First-principles data

Crystal	Space group	System	Method	Remark	Result
NbSeTe	-	atomically thin sheet, cell parameters taken from MoSeTe	LDA	-	average DOS within approximately ±0.2 eV of the Fermi level 1.238 states/eV per atom
BaPbTi2O6	No. 38	+2.4% uniaxial deformation along [010]	BLYP	-	calculated minimum direct band gap 3.035 eV
ordered Hf0.5Zr0.5STe	-	atomically thin sheet, uniaxial strain ε_yy = +0.5%, y in-plane and ⊥ shortest lattice vector	CHGNet 0.3.0 (machine-learned potential)	without LO-TO splitting	top zone-centre optical mode 243 1/cm
W2VS3Se3	No. 8	+1.5% equibiaxial strain in (100)	rev-vdW-DF2	-	cell volume per atom 19.4 Å3/atom
MoAu5	No. 189	+1% equibiaxial strain in (0001)	PBEsol	-	magnetization M 0.13 μ_B/atom
V2W2Mo3	No. 12	-	PET-MAD-S 1.6 (machine-learned potential)	-	heat of formation -0.12 eV per atom
MoTlOCl4	No. 5	-	LDA	doubtful: it includes the strain energy of another functional's geometry	heat of formation -1.34 eV per atom
C54 RuAl2	-	-2% equibiaxial strain in (001)	PET-OMAD-S (machine-learned potential)	-	cell volume per atom 13.3 Å3/atom
rubidium fluoride	No. 225	cell parameters taken from CsF	LDA	doubtful	directionally averaged hole effective mass (harmonic mean) 3.207 m₀
LiAg2TaSe4	No. 82	-4.5% uniaxial deformation along [100]	SG4	-	strain energy 3.485 meV/atom; uniaxial stress σ (positive in tension) -0.932 GPa
Bi2Ge3O9	No. 176	+1% equibiaxial strain in (0001)	M06-SX	-	calculated minimum direct band gap 4.919 eV
Hf2Ni2GaBi	No. 115	-	r2SCAN	-	calculated band gap 0.32 eV